At the BEEF-vdW level, YCuS2 in Pnma, orthorhombic (compare: structure) shows a BEEF-vdW formation energy of -1.416 eV per atom, a formation energy uncertainty from the BEEF-vdW ensemble of 0.145 eV per atom, an ensemble standard deviation of the energy relative to the lower-energy structure reported in its trial of 24 meV atom⁻¹ and a percentage of ensemble members favoring it over the trial's reported lower-energy structure of 66 %.
According to our DFT code and PySCF (periodic CASCI), Cr³⁺-activated Cs2KGaF6 under 1 GPa has an E_abs(⁴T_2) of 1.858 eV, a Stokes shift of the ⁴T_2 emission of 0.455 eV and an emission energy Eem of 1.403 eV.
At the r2SCAN level, ErMgGa in P-62m, hexagonal shows an atomic volume of 21.8 A^3/atom.
According to r²SCAN+rVV10, Zr2HgH2 in I4/mmm, tetragonal has a D_calc of 9.20 g cm⁻³, an energy relative to competing phases of 18 meV atom⁻¹, a cohesive energy per atom of 3.96 eV per atom and a DOS(EF) of 0.59 per eV per atom.
At the DFT code (PBEsol) level, Ge: the Ge(001) surface with 1 O, 2 P and 2 H added, structure 208d7e shows an E − E_start of -2.18 eV.
At the VASP (PBEsol with hybrid band edges) level, GaSb with 25% AlSb, doped with 10^20.53 cm⁻³ Zn, grown at 700 °C with anion share 1 (remark: in holes, at the solubility limit) shows a doping limit in cm⁻³ (log10) of 20.38.
According to r²SCAN+rVV10, BaAsS3 in P21/c, monoclinic has a net magnetization of 0.00 μB per atom.
At the DFT code (PBEsol) level, Si: silicon with 2 B and 1 Pt added, and 1 Si removed, in charge state −2, structure 70bada shows an E − E_start of -1.26 eV.
At the r²SCAN+rVV10 level, Na2TlCuO2 in I4/mmm, tetragonal shows an atomic volume of 15.8 A^3/atom.
At the HSE06 level, Rb4MgHgF8 in Cmmm, orthorhombic shows a computed direct gap Eg^dir of 5.51 eV.
At the PBE level, Σ5(310) Co GB with two segregated B atoms shows a specific grain-boundary energy of -0.800 J m⁻², a work of separation of 4.69 J m⁻², an E_seg of the least bound solute of -1.00 eV and a grain boundary excess length of 0.632 Å.
According to HSE06 with PBEsol spin-orbit shift, WS2, doped with 10^20 cm⁻³ Ta, grown at 900 °C with anion share 0.8 has an acceptor ionisation energy of 0.189 eV.